MoSi (space group P4/nmm) was studied in DFT (LDA), where its electronic DOS in a window of about ±0.2 eV centered on the Fermi energy equals 0.368 states/eV per atom, its average Fermi velocity equals 4.273 10⁵ m/s, its polarization-averaged intraband plasma energy equals 3.794 eV, its ab-plane unscreened plasma frequency equals 3.919 eV, its c-axis Drude plasma frequency equals 3.530 eV and its product of resistivity and electron mean free path, averaged over directions equals 17.59 10⁻¹⁶ Ω m².
BaCaCu2P2 (space group P-3m1) was studied in r2SCAN+SOC, where its electronic DOS in a window of about ±0.2 eV centered on the Fermi energy equals 0.151 states/eV per atom.
AgSnSb2 (space group Cmmm) was studied in DFT-r2SCAN (remark: doubtful), where its electronic DOS in a window of about ±0.2 eV centered on the Fermi energy equals 0.474 states/eV per atom.
trigonal Bi2 Co1 O6 (space group P-31m, no. 162) was studied in DFT (LDA), where its electronic DOS in a window of about ±0.2 eV centered on the Fermi energy equals 0.578 states/eV per atom, its DOS spin polarization near E_F equals -95.20 % and its highest spin magnetic moment among all atomic sites equals 2.567 μB.
Within SCAN, tetragonal Cu2 Nb1 Ru1 (space group P4/mmm, no. 123) is found to have an electronic DOS in a window of about ±0.2 eV centered on the Fermi energy of 0.671 states/eV per atom and an average Fermi velocity of 3.662 10⁵ m/s.
Within MS1, cubic Ir1 Mo2 Ti1 (space group F-43m, no. 216) (on the lattice of TiMo2Al) is found to have an electronic DOS in a window of about ±0.2 eV centered on the Fermi energy of 0.779 states/eV per atom and an average Fermi velocity of 3.378 10⁵ m/s.
Within BLYP, cubic Fe1 O1 Zr3 (space group Pm-3m, no. 221) (on the lattice of Zr3TiO) is found to have an electronic DOS in a window of about ±0.2 eV centered on the Fermi energy of 1.069 states/eV per atom, a DOS spin polarization near E_F of -26.57 % and a highest spin magnetic moment among all atomic sites of 2.782 μB.
CaRuRhAs2 (space group I-4m2) was studied in optB88-vdW, where its electronic DOS in a window of about ±0.2 eV centered on the Fermi energy equals 0.414 states/eV per atom, its Voigt–Reuss–Hill shear modulus equals 25.60 GPa, its VRH Young's modulus equals 69.08 GPa, its c11 equals 173.0 GPa, its c12 equals 91.27 GPa and its c13 equals 56.93 GPa.
rhombohedral ordered AlP0.8Sb0.2 (space group R3m, no. 160) was studied in DFT (LDA), where its electronic DOS in a window of about ±0.2 eV centered on the Fermi energy equals 0.047 states/eV per atom.
Within r2SCAN+SOC, cubic Fe3 Ir1 (space group Pm-3n, no. 223) is found to have an electronic DOS in a window of about ±0.2 eV centered on the Fermi energy of 0.501 states/eV per atom, a highest spin magnetic moment among all atomic sites of 2.923 μB and a magnitude of the largest atomic orbital magnetic moment of 0.087 μB.
hexagonal Ag1 Ba1 Mg1 (space group P-6m2, no. 187) was studied in DFT-HSE06, where its electronic DOS in a window of about ±0.2 eV centered on the Fermi energy equals 0.592 states/eV per atom and its average Fermi velocity equals 5.893 10⁵ m/s.
monoclinic Ca2 Cl1 N2 (space group C2/c, no. 15) was studied in DFT-r2SCAN, where its electronic DOS in a window of about ±0.2 eV centered on the Fermi energy equals 0.315 states/eV per atom, its Voigt–Reuss–Hill shear modulus equals 31.40 GPa, its VRH Young's modulus equals 79.42 GPa, its isotropic Poisson ratio (VRH) equals 0.265, its speed of sound (longitudinal, polycrystalline) equals 5.896 km/s and its transverse elastic wave velocity in the polycrystal equals 3.335 km/s.
tetragonal Ag1 Cu3 (space group I4/mmm, no. 139) (on the lattice of Pd3Ag) was studied in DFT-r2SCAN, where its electronic DOS in a window of about ±0.2 eV centered on the Fermi energy equals 0.305 states/eV per atom, its average Fermi velocity equals 11.14 10⁵ m/s, its polarization-averaged intraband plasma energy equals 8.396 eV, its ab-plane unscreened plasma frequency equals 8.327 eV, its product of resistivity and electron mean free path, averaged over directions equals 8.238 10⁻¹⁶ Ω m² and its (ρλ)_ab equals 8.344 10⁻¹⁶ Ω m².
Within DFT-PBEsol, NiAgTe (space group F-43m) (on the lattice of NiCuTe) is found to have an electronic DOS in a window of about ±0.2 eV centered on the Fermi energy of 0.459 states/eV per atom, an average Fermi velocity of 6.765 10⁵ m/s, a highest spin magnetic moment among all atomic sites of 0.000 μB, a polarization-averaged intraband plasma energy of 5.958 eV and a product of resistivity and electron mean free path, averaged over directions of 9.807 10⁻¹⁶ Ω m².
Within DFT-r2SCAN, cubic Au2 Cd1 Ti1 (space group Fm-3m, no. 225) is found to have an electronic DOS in a window of about ±0.2 eV centered on the Fermi energy of 0.561 states/eV per atom, an average Fermi velocity of 4.938 10⁵ m/s, a Voigt–Reuss–Hill shear modulus of 30.46 GPa, a VRH Young's modulus of 85.23 GPa, a c11 of 149.7 GPa and a c12 of 135.8 GPa.
tetragonal Ca1 La2 Ru1 (space group P4/mmm, no. 123) was studied in LAK, where its electronic DOS in a window of about ±0.2 eV centered on the Fermi energy equals 0.861 states/eV per atom.